Within anisotropic Eliashberg theory in PBEsol, ThBN (Cmcm) is found to have a superconducting critical temperature T_c (anisotropic Migdal–Eliashberg) of 0.0 K. Tc₂Th (P6₃/mmc) was studied in anisotropic Eliashberg theory in PBEsol, where its superconducting critical temperature T_c (anisotropic Migdal–Eliashberg) equals 2.5 K. In the lab, Tc2Th (P63/mmc) shows a superconducting temperature of 5.3 K (C-14). Within anisotropic Eliashberg theory in PBEsol, Sn₂MoNb₄Hf (P-4m2) is found to have a superconducting critical temperature T_c (anisotropic Migdal–Eliashberg) of 21.3 K. C16 Al₂Cu was studied in anisotropic Eliashberg theory in PBEsol, where its superconducting critical temperature T_c (anisotropic Migdal–Eliashberg) equals 0.3 K. As measured, it has a superconducting temperature of 1.02 K (Al2Cu type).